We ran PET-OMat-S (machine-learned potential) on Mg4RhAu [Cmmm] (remark: without LO-TO splitting) and found that its top optical phonon is 297 cm⁻¹.
We ran SevenNet-l3i5 (machine-learned potential) on rhombohedral GaAg2AuLa4 [R-3m] (remark: without LO-TO splitting) and found that its top optical phonon is 94 cm⁻¹.